gallium bismuth oxide (GaBiO₄) (P3₁21, No. 152), -1.5% biaxial strain in the (0001) plane / GGA-PBE / volume 16.6 Å³/atom
CaH2O2, sheet, +1.5% biaxial strain in its plane / revPBE+D3(BJ) / ionisation energy 4.87 eV